Calculated properties

- Mn4C (Pm-3m): r²SCAN normalized volume derivative of the magnetic moment, (V/M)(dM/dV) 0.71, K 106 GPa
- PuOsB2 (Pnma): r²SCAN plutonium site moment 4.11 μB, osmium site moment -0.21 μB, boron site moment -0.04 μB
- Th2C3 (I-43d): r²SCAN Fermi-level density of states g(E_F) in the presence of SOC 0.33 per eV per atom
- wadeite-type Tl2TiSi3O9: r²SCAN Si 3p orbital occupancy per atom 0.9, centroid of the occupied Si 3p PDOS (E_VBM = 0) -4.87 eV, O 2p orbital occupancy per atom 5.1, centroid of the occupied O 2p PDOS (E_VBM = 0) -2.97 eV
- Cu15Zn4Ge (P4/mmm): r²SCAN plasma frequency 7.40 eV, root-mean-square Fermi velocity 9.39 ×10⁵ m/s, electrical resistivity times electron MFP 8.73 ×10⁻¹⁶ Ω m², min. plasma freq. 7.07 eV, maximum Drude plasma frequency 7.56 eV, resistivity × MFP along the best axis 8.34 ×10⁻¹⁶ Ω m²
- Y6VBi2 (P-62m): r²SCAN+rVV10 Bi 6p orbital occupancy per atom 3.9, occupied Bi 6p band center relative to the Fermi level -2.98 eV
- TbCuAl (P-62m): r²SCAN Tb 5d orbital occupancy per atom 2.3, occupied Tb 5d band center relative to the Fermi level -2.16 eV, Cu 3d orbital occupancy per atom 9.7, occupied Cu 3d band center relative to the Fermi level -3.49 eV, Al 3p orbital occupancy per atom 2.5, occupied Al 3p band center relative to the Fermi level -2.50 eV
- Y3Mg2RuIr2Zn (Amm2): r²SCAN modulus of rigidity (G) 40.5 GPa, tensile modulus 107 GPa, Poisson coefficient 0.32, density 8.06 g/cm3, K 101 GPa, elastic anisotropy (universal index) 0.70
- TlCoCl3 (P63/mmc): r²SCAN+U mean atoms-in-molecules (AIM) charge on Tl 0.82 e, mean atoms-in-molecules (AIM) charge on Co 1.25 e, mean atoms-in-molecules (AIM) charge on Cl -0.69 e
- Sc4CSb2 (I4/mmm): r²SCAN plasma frequency 2.64 eV, root-mean-square Fermi velocity 2.82 ×10⁵ m/s, electrical resistivity times electron MFP 21.6 ×10⁻¹⁶ Ω m², min. plasma freq. 2.23 eV, maximum Drude plasma frequency 2.82 eV, resistivity × MFP along the best axis 19.1 ×10⁻¹⁶ Ω m²
- CaPd2Zn3 (Cmcm): r²SCAN unscreened plasma energy of the conduction electrons 4.24 eV, unscreened plasma energy (minimum over polarisation directions) 2.90 eV, lowest plasmon energy ħω_pl 8.87 eV, −ε′/ε″ (633 nm) 0.64, solar-weighted absorptance of an optically thick sample 32 %, T_vis of a 10 nm film 36 %
- NbP2S8 (P-4n2): r²SCAN CBM effective mass 2.60 m_0